According to optB86b-vdW, the hafnium tungsten palladium silicide Hf3WPd4Si4 (Pm) (remark: doubtful: it includes the strain energy of another functional's geometry) has an excess enthalpy over a mechanical mixture of Pnma WPdSi and Pnma HfPdSi of 3.169 meV atom⁻¹.